Computed values

## single-layer MoSSe (Se side down) supported on aluminum(100)
r2SCAN+rVV10 with HSE06 band edges results
remark: this method failed a lab check: a barrier's change between two contacts, against spectra
Φ_Bn: 0.835 eV
Φ_Bp: 1.11 eV